Computed values

Au8Ag (#139); SevenNet-l3i5 (machine-learned potential); bulk elastic modulus: 130 GPa